DFT results

Task: estimate the HSE06 hybrid DFT result for an orthorhombic FeSi2(1 0 0) slab (terminated by Fe over 4 Si, from the bulk band edges).
Answer: IP 4.7 eV
Measurements on FeSi2 (β, Cmce) find an ionisation energy of 4.71 eV (n-type film, epitaxial on Si(111), photoelectron threshold).

Task: estimate the r2SCAN meta-GGA result for a dilute O solute on B's site in Mn3B4 in Immm (remark: with a chemical potential of -0.08 eV for the replaced atom).
Answer: ΔH_sol (elemental solute reference) 0.76 eV

Q: What does HSE06 hybrid DFT give for a CuIn3P2S2(0 0 1) slab in P-4m2 (terminated by half a layer of Cu over S, from the bulk band edges)?
A: The IP is 5.8 eV.

Q: What does r2SCAN with HSE06 band edges give for F on O's site in Mg3WO6 in R-3 (site 18f at 0.02 0.2 0.4) (remark: further charges may be stable)?
A: The (+1/0) level relative to the valence band maximum is 3.58 eV and the (+1/0) level's depth below the conduction band minimum is 1.23 eV.